rhombohedral ZnSnN2 (zinc tin nitride) in #160
functional: DFT-PBE
lattice constant a: 3.417 Å
unit-cell parameter c: 16.59 Å
density: 6.300 g cm⁻³
average nearest-neighbor distance: 2.060 Å
minimum nearest-neighbour distance: 2.031 Å

hexagonal TaMoSe4 in #187
functional: r2SCAN+D3(BJ)-ATM+SOC
density of states N(E) averaged over approximately EF ± 0.4 eV: 0.332 states/eV per atom

SC16 gallium(III) arsenide, neutral As vacancy defect, 32-atom cell, Ga-rich growth conditions
functional: PBE+D4
remark: doubtful: it includes the strain energy of another functional's geometry
defect formation enthalpy ΔHf: 1.9 eV

monoclinic Zn2CdHg3Te6(010) slab in #8, 20.1 Å thick
functional: DFT-HSE06
conduction band minimum below the vacuum level: 4.1 eV

orthorhombic Li2Bi2Se3S(100) slab in #44, 5.6 Å thick
functional: RPBE
conduction band minimum below the vacuum level: 3.7 eV

orthorhombic Ge2SiC(100) slab in #31, 4.6 Å thick
functional: DFT-PBEsol
average nearest-neighbor distance: 2.025 Å
slab thickness between the outermost nuclei: 3.216 Å
minimum nearest-neighbour distance: 1.806 Å

hexagonal TaWS2Se2 in #187
functional: PBE+D3(BJ)
remark: doubtful
density of states N(E) averaged over approximately EF ± 0.4 eV: 0.384 states/eV per atom

Ge3Si11 in R3m, neutral Ge vacancy (next to 4 Ge), 42-atom cell
functional: DFT-PBEsol
average outward displacement of the defect's nearest neighbors: -0.406 Å
largest displacement magnitude among host-lattice atoms: 0.485 Å

rhombohedral Li2TaNbO6 in #146
functional: DFT-PBE
E_form: -2.7 eV atom⁻¹

Janus PtSSe in P3m1, sheet, 4 layers
functional: LDA (VWN)
calculated electronic band gap: 0.0 eV

monoclinic Ti2Cl3Br3 in #8
functional: PBE+D3(BJ)
max. atomic spin moment ms: 0.836 μB

tetragonal Al3In in #139, Pb substituting for Al (site 2 of 2), site fraction 1/24
functional: DFT-r2SCAN
energy of substitution: 0.9 eV

cubic Li2PdAl(110) slab in #216, 6.5 Å thick
functional: DFT-PBEsol
E_vac − EF: 3.7 eV

rhombohedral MgScGaO4 in #160
functional: DFT-PBEsol
lowest Γ-point phonon frequency excluding acoustic modes (imaginary reported as negative): 119.3 cm^-1
direction-averaged optical dielectric constant: 3.984
n∞ (orientational average): 1.996
optical anisotropy Δn (ne − no): -0.079

GeS (germanium(II) sulfide), 2D form
functional: SCAN
calculated electronic band gap: 1.5 eV

monoclinic Cs2MgSbI in #9
functional: DFT (LDA)
calculated electronic band gap: 1.0 eV

B2 HfRu in Pm-3m, (110) surface, 11.3 Å film
functional: DFT-PBEsol
specific surface energy: 2.6 J m-2

hexagonal MoSeTe in #186, 2D form, 1-layer slab
functional: WC
calculated lowest direct bandgap: 1.403 eV

cubic Mg2AuCd in #225
functional: RPBE
remark: doubtful: it includes the strain energy of another functional's geometry
E_form: -0.3 eV atom⁻¹

monoclinic GaAl2PSb2 in #8
functional: DFT-r2SCAN
mean atomic volume: 26 A^3/atom

orthorhombic Fe4CoPt2Ni in #38, Ga substituting for Pt (site 1 of 2), 25% Ga doping
functional: DFT-PBEsol
lattice constant a: 4.154 Å
cell length b: 5.118 Å
unit-cell parameter c: 8.942 Å
avg. dopant–NN distance (12 neighbors): 2.564 Å
change in cell volume per atom: -1.899 %

orthorhombic ZrNiSi2 in #31
functional: revPBE
density of states N(E) averaged over approximately EF ± 0.2 eV: 0.282 states/eV per atom

CdZnSe2 in P3m1, (11-20) surface, 8.2 Å film
functional: DFT-PBE
IP: 5.8 eV

MgCdZn2Sn2O8 in C2/m
functional: DFT-PBEsol
remark: doubtful
hole effective mass (harmonic mean over directions): 1.470 m_e